DFT results

V_O with added H near the a-HfO₂/a-In₃GaZn₂O₈ interface, a-HfO₂ side of interface 1, d = 0.1 Å; HSE06 (remark: one site in one model; the passivant doesn't stay bonded at the defect); spin-only total magnetic moment of the supercell, charge state +2: 1 μB; nearest-neighbour distance of the H atom (H–O), q = +2: 0.962 angstrom; IAO charge on the hydrogen atom (q = +2): 0.36 e; Hirshfeld spin population of the most spin-polarized atom, In, charge state +2: 0.34 μB
monoclinic HfO₂ [P2₁/c, No. 14], Fᵢ-Ti_Hf complex, lowest formation energy configuration for each q; HSE06 (remark: not checked against measurements); transition level ε(−1/−2) measured from the VBM: 3.93 eV; rate of change with pressure of E_T − E_V for the (-1/-2) level: 23 meV/GPa; pressure dependence of the (-1/-2) level depth below E_C, d(E_C − E_T)/dP: -23 meV/GPa